DFT results

We ran RPBE on Mn at the hcp Ru Σ7 (21-30)[0001] symmetric tilt GB (1 solute atom per 0.61 nm²) (remark: the same calculation in r2SCAN missed its lab check) and found that its energy change on moving the solute from a substitutional site in bulk Ru to the most stable segregation site is -0.43 eV. When the Ru(0001)/β-Si$_{3}$N$_{4}$(0001) CSL heterointerface containing Ta (solute coverage 1 atom per 1.58 nm², 25:3 coincidence cell, 30° rotation, Si$_{3}$N$_{4}$ strained 2.6% and 2.6%) is calculated with PBEsol (remark: not checked against measurements; an idealized interface, with no sites tried inside the Si3N4), the energy change on moving the solute from a substitutional site in bulk Ru to the most stable segregation site is -1.10 eV. We ran r2SCAN on Ta segregant at the N-terminated Ru(0001)/TiN(111) coincidence interface (on the most open Ru position, 1 solute per 1.01 nm², 16:13 surface-cell ratio, 13.9° in-plane rotation, TiN under 0.3% and 0.3% strain) (remark: not checked against measurements; an idealized interface, with no sites tried inside the TiN) and found that its segregation energy from substitutional solution in bulk ruthenium (negative when the solute is bound) is -0.13 eV.